{"compound": "Zr16N17(0001) surface", "space_group": "No. 166", "method": "r2SCAN meta-GGA", "remark": "on (0001), O nearest to Zr, H to N", "barrier to splitting adsorbed H2O in r2SCAN [eV]": 0.43, "barrier to splitting gaseous H2O in r2SCAN [eV]": 0.04, "transition-state energy for splitting H2O in r2SCAN [eV]": 0.04}
{"compound": "Mn2Ga3(121) surface", "space_group": "No. 83", "method": "r2SCAN meta-GGA", "remark": "on (121), next to Mn", "barrier to splitting adsorbed H2O in r2SCAN [eV]": 1.05, "barrier to splitting gaseous H2O in r2SCAN [eV]": 0.61, "transition-state energy for splitting H2O in r2SCAN [eV]": 0.61}
{"compound": "Ba4Sr2Ti2V3O16(001) surface", "space_group": "No. 139", "method": "r2SCAN meta-GGA", "remark": "on (001), O next to Sr, H to O and Sr", "barrier to splitting adsorbed H2O in r2SCAN [eV]": 0.06, "transition-state energy for splitting H2O in r2SCAN [eV]": -0.84}